Calculated properties

ωB97M-V without VV10//ωB97X-D3(BJ) gives gaseous ZnEt2(PMe3) (name: diethyl(trimethylphosphine)zinc) a μ_tot of 4.17 D.

ωB97M-V//r2SCAN+rVV10 gives the reaction MoF6 → MoF5* + F* on amorphous Al2O3 with 7.2 F per nm² (1.11 nm² cell) (remark: r2SCAN+rVV10 missed its lab check on barriers; one patch of a glass that a learned potential made; the slab has a lower form) a transition-state energy relative to the separated reactants of -2.01 eV.